Calculated properties

When the (100) surface of Pd5Ni7 (C2/m) (5.8 Å film) is calculated with r2SCAN, the WF is 4.70 eV.